DFT results

Si (elemental silicon) [No. 227], ordered alloy with tin at a site fraction x = 1/8 on the silicon sublattice, electrically neutral P-43m cell of Si7Sn, shear loading along [11-2] on (111), fully relaxed apart from the imposed shear | DFT-r2SCAN | relative change in shear-plane spacing at 21% shear strain 0.1 % | relative change in shear-plane spacing at 24.5% shear strain 0.0 % | relative change in shear-plane spacing at 28% shear strain -0.3 % | relative change in shear-plane spacing at 31.5% shear strain -0.6 % | relative change in shear-plane spacing at 35% shear strain -0.9 %